At the PET-OMAD-S (machine-learned potential) level, Al4 La1 Sc5 in P4/mmm shows an elastic stiffness coefficient c44 of 44.21 GPa, an isotropic Poisson ratio (VRH) of 0.289, a longitudinal acoustic velocity (polycrystalline average) of 5.199 km s⁻¹, a polycrystalline transverse sound velocity of 2.834 km s⁻¹ and a θD^el of 342.3 K. According to r2SCAN, Au2 Hf1 Hg1 Li2 in Cm has a B0 of 63 GPa. At the SOGGA level, Au4 In2 Sb1 Sn1 in I4/mmm shows a density of electronic states g(E) within roughly 0.4 eV on either side of the Fermi level of 0.407 states/eV per atom. At the HSE06 level, a neutral As monovacancy (next to 2 As and 1 Pd) in As4 Ca3 Pd2 in C2/m (36-atom supercell, referenced to the pure elements) (remark: doubtful: it includes the strain energy of another functional's geometry) shows an E_f of 0.9 eV. At the HSE06 level, ordered CuGa0.5Al0.5SSe in C2 shows a theoretical largest Eg near the Fermi energy of 2.195 eV and a theoretical gap between the highest occupied and lowest unoccupied levels of 2.195 eV. According to PBEsol, a neutral C interstitial in Ti4Nb3N7 in C2/m (42-atom cell) has a density of electronic states g(E) within roughly 0.4 eV on either side of the Fermi level of 0.379 states/eV per atom. According to PBEsol, Cd incorporated on the Zn sublattice in Ga3 In1 Zn1 in P1 (1 out of 5) has a substitutional energy of 0.2 eV. At the LDA level, Al1 Cu2 Y3 in P4/mmm shows a density of electronic states g(E) within roughly 0.2 eV on either side of the Fermi level of 0.638 states/eV per atom. At the SG4 level, Ta6CoSn2 in P31m shows a density of electronic states g(E) within roughly 0.4 eV on either side of the Fermi level of 0.654 states/eV per atom. According to BEEF-vdW, a neutral Se monovacancy (site 2 of 2) in Br2 Se2 Zr1 in C2/m (30-atom supercell, referenced to the pure elements) has an E_f of 0.2 eV. At the PBEsol level, the (100) surface of ordered In0.6Ga0.4P0.2Sb0.8 in Imm2 (6.6 Å thick) shows a work function φ of 4.6 eV. At the PBEsol+U level, the (100) surface of Cl2 H2 Mn1 O1 in Pnma (13.3 Å thick) (remark: doubtful: it includes the strain energy of another functional's geometry) shows a surface energy of 0.3 J m⁻². At the PBEsol level, O incorporated on the F sublattice (site 2 of 2) in F6 Li1 V1 in C2/m (16.7% O substitution) shows a unit-cell parameter a of 9.140 Å, a lattice parameter b of 5.452 Å, a lattice parameter c of 5.882 Å, an avg. dopant–NN distance of 1.716 Å and a relative change in volume per atom of 6.280 %. According to HLE17, the (11-20) surface of B1 C1 Na1 in P6_3/mmc (7.0 Å thick) has an EA of 1.9 eV. According to vdW-DF-cx, Au1 Ca2 Ir2 Ru1 in C2/m has a mean atomic volume of 18 Å³/atom. At the HSE06 level, the (110) surface of Au1 Pd4 W1 in Pmmm (9.1 Å thick) shows a density of electronic states g(E) within roughly 0.2 eV on either side of the Fermi level of 0.373 states/eV per atom.